3C-SiC [F-43m], Pt on C's site, charge +2, no free-carrier scattering
functional: r2SCAN + T-matrix and Boltzmann transport
remark: this method missed its lab check on dopants that give free carriers; the defect's scattering is probably a little low; rough, as it's largely extrapolated to long waves
κL at 300 K with 1 × 10²¹ defects/cm³: 41.1 W/m-K

ZnInGaO4 [R3m], chromium at the indium position (Cr_In), ordered structural model, uncharged, 3 unpaired electrons per defect, orientation-averaged
functional: PBEsol (partly with r2SCAN force constants) + T-matrix and Boltzmann transport
remark: the same calculation in r2SCAN missed its lab check; leaves out scattering by the defect's spin or reorientation; the real, disordered material conducts heat much less well
lattice contribution to the thermal conductivity at 300 K with 1 × 10¹⁷ defects per cm³: 23.2 W/m-K
κL at 300 K with 1 × 10¹⁸ defects/cm³: 23.2 W/m-K
lattice thermal conductivity (LTC) with 1 × 10^19 defects/cm^3 at T = 300 K: 23.0 W/m-K
κph (T = 300 K, N_def = 1 × 10²⁰ cm⁻³): 21.8 W/m-K
κL at 300 K with 1 × 10²¹ defects/cm³: 16.3 W/m-K